DFT results

With DFT-r2SCAN, we obtain for ordered CdS$_{0.4}$Se$_{0.6}$ in Imm2, orthorhombic a lowest optical phonon frequency at Γ (imaginary shown as negative) of 34.23 cm^-1, an average κ$_{L}$ at 300 K of 7.717 W/m-K and an average lattice thermal conductivity of the isotopically pure crystal at 300 K of 7.925 W/m-K.
With Stillinger-Weber (force field), we obtain for Cd3Zn2Se2Te3 in R3m (-0.75% biaxial strain in the (0001) plane) a V/N of 28.9 A^3/atom.